Calculations on the (100) surface of NiCu2Al [I-4m2] (7.2 Å film) with DFT-PBEsol yield a surface energy of 1.98 J/m².
With DFT-HSE06, we obtain for Cd$_3$S$_2$Se(010) [Fdd2, #43] (12.5 Å film) a surface energy of 0.35 J/m².
Calculations on Ti$_2$IrSi$_2$(100) [P4/mbm, #127] (12.2 Å film) with DFT-r2SCAN yield a surface energy of 2.31 J/m².
With PET-MAD-S 1.6+D3(BJ) (machine-learned potential), we obtain for BaTiS$_4$(110) [C2/c, #15] (12.7 Å film) a surface energy of 0.40 J/m².